| formula | symmetry | functional | remark | energy relative to the composition-weighted average of TaS2 and NbS2 in their R-3m forms [meV/atom] |
|---|---|---|---|---|
| rhombohedral Nb3TaS8 | #166 | r2SCAN | doubtful: it includes the strain energy of another functional's geometry | -2.611 |